CaPtP (No. 187) by PBEsol → D(E) averaged from about 0.2 eV below to about 0.2 eV above EF 0.416 states/eV per atom, mean Fermi velocity ⟨vF⟩ 6.584 10⁵ m/s, ħω_p (directional average) 5.402 eV, basal-plane Drude plasma energy ħω_p 6.369 eV, bare c-axis plasma frequency ωp,c 2.532 eV, mean ρ0 × λ over crystal directions 13.14 10⁻¹⁶ Ω m²
K2NaBi (No. 216), in the K2NaSb lattice by PBEsol → theoretical lowest direct band-gap energy E_dir 0.293 eV
Mo6SnGe (No. 200) by PBEsol → formation energy -0.08 eV/atom
Ba2TaSnO6 (No. 123), uniaxial strain ε = -1.5% along [110] by HISS → theoretical E_gap 0.00 eV
MnHfN2 (No. 156), in the ZnHfN2 lattice by HSE06 → total magnetic moment per atom 1.25 Bohr magnetons per atom
InGa2Te2Se (No. 8) by rVV10 → V/N 31.6 Å3/atom
GeF3 (No. 225) by rSCAN (remark: doubtful: it includes the strain energy of another functional's geometry) → formation energy -2.42 eV/atom
BaCrF6 (No. 166), (0001)-plane biaxial strain: +1% by r²SCAN (remark: doubtful: the run may have ended in a false, metastable or unconverged electronic or spin state) → D(E) averaged from about 0.2 eV below to about 0.2 eV above EF 0.641 states/eV per atom, spin polarisation in the vicinity of the Fermi level 100 %